Computed values

Co3Ni2Si10 (Immm) (+2.4% uniaxial strain along [100]) was studied in GGA-PBE, where its longest distance from Ni to its first shell of neighbours equals 2.377 Å and its mean transverse strain equals -0.641 %.
Within DFT-LDA, Sn2ZrS6 (C2/m) (-0.75% biaxial strain in the (001) plane) is found to have a hole mass (harmonic mean over directions) of 1.067 m_e.